First-principles data

Compound; Symmetry; Functional; Result
C11H20PPd; P-1; r²SCAN + spin-orbit coupling; "spin splitting of the valence band 0.00 meV; valence-band spin-splitting strength αv 0.00 eV Å; conduction-band spin splitting 0.00 meV; k-linear conduction-band spin-splitting coefficient 0.00 eV Å"
tetragonal Y2Rh3PdGa4; P-4m2; r²SCAN; "optical dielectric constant (real part, 633 nm) -4.3; imaginary part of the dielectric constant at a wavelength of 633 nm 13"
cubic YMgNiCu; F-43m; r²SCAN; "interband imaginary permittivity ε″ at 0.5 eV 106; interband imaginary permittivity ε″ at 0.75 eV 26; interband imaginary permittivity ε″ at 1 eV 13; interband imaginary permittivity ε″ at 1.25 eV 12; interband imaginary permittivity ε″ at 1.5 eV 12; interband imaginary permittivity ε″ at 2 eV 12"
monoclinic Ba2Ti3O8; C2/m; r²SCAN; CBM effective mass 3.30 m0
monoclinic SrAgVTe3; P2_1/m; r²SCAN+rVV10; "EFG Vzz (Ag) 1.43 ×10²¹ V/m²; EFG asymmetry (Ag) 0.89; EFG Vzz (Sr) -2.57 ×10²¹ V/m²; EFG asymmetry (Sr) 0.85; magnitude of CQ(Sr) 19.0 MHz; maximum strontium nuclear quadrupole resonance (NQR) frequency 2.97 MHz"
Pb8O5(PO4)2; C2/m; HSE06; "calculated Eg^dir 3.26 eV; calculated energy gap including spin-orbit interaction 2.88 eV; calculated minimum vertical band gap in the presence of SOC 3.10 eV"
hexagonal Sr5Bi3Br; P6_3/mcm; r²SCAN+rVV10; ΔEf -1.41 eV/atom
tetragonal LiLa2AgO2S2; P-4m2; r²SCAN; "EFG Vzz (La) 9.26 ×10²¹ V/m²; EFG asymmetry (La) 0.12; magnitude of CQ(La) 46.1 MHz; maximum lanthanum nuclear quadrupole resonance (NQR) frequency 9.87 MHz; EFG Vzz (S) -3.38 ×10²¹ V/m²; EFG asymmetry (S) 0.74"
orthorhombic La2NiPdGe4; Amm2; r²SCAN; "Ni–Ge nearest-neighbor distance 2.36 Å; Pd–Ge nearest-neighbor distance 2.47 Å; La–Ge nearest-neighbor distance 3.19 Å"
Ba3Pd2Sn2; Pbcm; r²SCAN; "Pd–Sn nearest-neighbor distance 2.81 Å; Ba–Pd nearest-neighbor distance 3.17 Å; Ba–Sn nearest-neighbor distance 3.39 Å"
tetragonal SrCrHO2; P4/mmm; r²SCAN; "EFG Vzz (H) 1.20 ×10²¹ V/m²; EFG asymmetry (H) 0.00; magnitude of CQ(H) 0.083 MHz; maximum hydrogen nuclear quadrupole resonance (NQR) frequency 0.062 MHz"
hexagonal Hf3InC2; P6_3/mmc; r²SCAN; "bare Drude plasma energy 3.74 eV; minimum Drude plasma frequency over polarization directions 1.85 eV; first (lowest) plasmon energy 15.79 eV; total solar absorptance of an opaque surface 49 %; VLT (10 nm film) 26 %; width of the hyperbolic region 0.00 eV"
monoclinic KSb2; C2/m; HSE06; calculated band-gap energy 0.70 eV
orthorhombic Ag2BiInS4; Pmn2_1; r²SCAN+rVV10 shifted to the HSE06 gap; "calculated blueshift of the absorption onset from the bandgap 0.40 eV; E_onset (direct absorption, α = 10/μm) 2.69 eV; optical absorption coefficient for vertical transitions at a wavelength of 589 nm 0.00 per μm; ideal solar cell efficiency for a 0.5 μm thick absorber with direct absorption only 13.4 %"
orthorhombic Cs3BiO4; Imm2; r²SCAN+rVV10; "m*_DOS (electrons) 0.59 m0; conduction band effective density of states Nc at 300 K 1.1e+19 cm^-3; energy distance from the lowest conduction band to the next 2.23 eV; effective hole mass 8.5 m0; hole DOS effective mass 15 m0; hole effective density of states (Nv) at 300 K 1.4e+21 cm^-3"
HfZr6In5; P2/m; r²SCAN; elastic tensor component C46 24.6 GPa
tetragonal YPtIn6; P4/mmm; r²SCAN; "optical dielectric constant (real part, 633 nm) -3.4; imaginary part of the dielectric constant at a wavelength of 633 nm 32"
tetragonal ReOF3; P4_2/mnm; r²SCAN+rVV10; "Re 5d partial density of states at the Fermi level per eV per Re atom 0.86; O 2p partial density of states at the Fermi level per eV per O atom 0.12; F 2p partial density of states at the Fermi level per eV per F atom 0.082"
tetragonal NbRu2Zn; P4/mmm; r²SCAN; "Ru–Zn nearest-neighbor distance 2.64 Å; Nb–Ru nearest-neighbor distance 2.69 Å"
monoclinic BaYPdSe3; P2_1/m; r²SCAN+rVV10; "Ba 5d partial density of states at the Fermi level per eV per Ba atom 0.043; Y 4d partial density of states at the Fermi level per eV per Y atom 0.061; Pd 4d partial density of states at the Fermi level per eV per Pd atom 0.60; Se 4p partial density of states at the Fermi level per eV per Se atom 0.21"
YMnInS3; Cmcm; r²SCAN; "EFG Vzz (Y) 4.91 ×10²¹ V/m²; EFG asymmetry (Y) 0.41; EFG Vzz (Mn) -4.44 ×10²¹ V/m²; EFG asymmetry (Mn) 0.27; magnitude of CQ(Mn) 35.4 MHz; maximum manganese nuclear quadrupole resonance (NQR) frequency 10.5 MHz"
Ba2Ir2In; C2/c; r²SCAN; "Ba 5p electron count per atom (filled states) 5.9; band center ε_5p − EF of occupied Ba states -13.47 eV; Ir 5d electron count per atom (filled states) 8.4; band center ε_5d − EF of occupied Ir states -2.01 eV; In 5s electron count per atom (filled states) 1.5; band center ε_5s − EF of occupied In states -5.60 eV"
cubic Ca3LaAu4; Im-3m; r²SCAN; density of electronic states at εF 0.67 per eV per atom
cubic Ba4YNb3O12; Im-3m; r²SCAN; "average Bader volume per Ba atom 22.2 Å3; average Bader volume per Y atom 11.5 Å3; average Bader volume per Nb atom 9.7 Å3; average Bader volume per O atom 13.4 Å3"